First-principles data

Crystal; Space group; System; Theory; Calculated electronic band gap [eV]
TaMoS3Se; Pmc21; -; MS0; 0.0
Pd6Ge2As; P-62m; (10-10) surface, 11.9 Å film; PBEsol; 0.0
TiMo2; -; (110)-oriented film, around 11 angstroms thick, outermost titanium swapped out for tantalum; HSE06; 0.0
Hf6AgSb2; -; (10-10) film, about 13 Å thick (on the ordered crystal's own axes), with Zr for the outermost Hf; HSEsol; 0.0